{"formula": "SnSi6C", "sg": "Cm, #8", "case": "(0 1 0) surface plane, 3.6 Å thick layer", "xc": "TPSS", "remark": "doubtful: it includes the strain energy of another functional's geometry", "surface energy [J/m2]": 0.78}
{"formula": "Sc5Bi", "sg": "Cmmm, #65", "case": "(0 1 0) surface plane, 7.0 Å thick layer", "xc": "r2SCAN+SOC", "remark": "doubtful: it includes the strain energy of another functional's geometry", "surface energy [J/m2]": 1.53}